Simulation summary

crystal; symmetry; case; functional; result
Tl5SrTiNbSe8; P21212; (001) surface; r²SCAN+rVV10; E_vac − E_VBM 6.04 eV
La₂ThSc₃Bi₄Sb₂; C2/m; -; r²SCAN; net magnetic moment μ 0.00 μ_B/atom
Cs2CuNbTe4; Pbcm; -; r²SCAN; V/N 40.1 A^3/atom
elpasolite cesium sodium yttrium fluoride; -; -; r²SCAN; "shear modulus 21 GPa; Young's modulus E 53 GPa"
bismuth iodate sulfate; P2₁/c; -; r²SCAN+rVV10; "shear modulus 19 GPa; Young's modulus E 50 GPa"
Ca₂ZrN₂; R3̄m; -; r²SCAN+rVV10; "density ρ 3.84 g/cm^3; decomposition energy ΔE_d (compound minus competing phases) 62 meV/atom; cohesive energy per atom 5.41 eV atom⁻¹; D(E_F) 0.33 per eV per atom"
Cs₂HgSnTe₄; I4̄2m; -; r²SCAN+rVV10; E_form -0.73 eV atom⁻¹
Re₄Os₄Ge₃Si₁₀; C2/c; -; r²SCAN; net magnetic moment μ 0.00 μ_B/atom
Cu3TeSe2; Imm2; -; r²SCAN; "density ρ 6.31 g/cm^3; cohesive energy per atom 3.30 eV atom⁻¹; D(E_F) 0.46 per eV per atom"
CdGa₆As₄Se₄; F4̄3m; -; r²SCAN+rVV10; net magnetic moment μ 0.00 μ_B/atom
Mg₃Cu₂H; I4/mmm; -; r²SCAN; bulk modulus K 62 GPa
Mn₃GaO₆; Ia3̄; -; r²SCAN; V/N 10.3 A^3/atom
CsGaSb₄; Pnma; temperature: 600, bands: hse06, carriers: electrons, doping: 19; perturbation theory (r²SCAN); optical dielectric constant (AMSET input) 10.6
Ge₃SiS₈; P4̄2m; -; r²SCAN+rVV10; "shear modulus 20 GPa; Young's modulus E 50 GPa"
KCd4ScTe6; P-3m1; -; r²SCAN; E_form -0.85 eV atom⁻¹
Ca3HfSi2O9; P21/c; (120) surface; r²SCAN; E_vac − E_VBM 5.43 eV
ScAlF₆; P312; -; DD-r²SCANH; DD-r2SCANH minimum direct gap minus fundamental gap 0.04 eV
Ge₅P₁₂Se₅; Pm; -; r²SCAN+rVV10; computed band-gap energy 0.41 eV
Y₅Ru₂O₁₂; C2/m; -; r²SCAN; bulk modulus K 167 GPa
Tl₆Ti₂O₆S; Pmmn; -; G0W0 with spin-orbit coupling; computed band-gap energy 2.43 eV
RbCuSe; P6₃/mmc; -; r²SCAN+rVV10; V/N 25.5 A^3/atom
WReO4; P21212; -; r²SCAN+U; "shear modulus 150 GPa; Young's modulus E 379 GPa"
(111)-oriented Sc₂TcCo surface; Fm3̄m; -; r²SCAN+rVV10; electron work function 3.01 eV
Cs2NaPt3IrTe6; R-3m; temperature: 300, bands: hse06, carriers: holes, doping: 19; AMSET without the carriers' screening of phonons (r²SCAN's bands fitted to HSE06's, with spin-orbit coupling); "μ_h (AMSET, 300 K) 33 cm²/Vs; AMSET-calculated p-type mobility at 300 K along the axis with the second-highest mobility 39 cm²/Vs; polar optical phonon (POP) fraction of intrinsic hole scattering at 300 K 91 %; 1/τ_POP (holes, pure crystal, 300 K) 64.2 per ps; μ_h (p = 10¹⁹ cm⁻³, 300 K, AMSET) 24 cm²/Vs; AMSET electrical conductivity at 300 K for a hole concentration of 10¹⁹ cm⁻³ 39 S/cm"